Computed values

Q: What does r²SCAN give for tetragonal HfNb5Mn4Ru2 (I4mm, no. 107) (dopants on nearby sites)?
A: The minimum distance between the two hafnium atoms is 3.067 Å.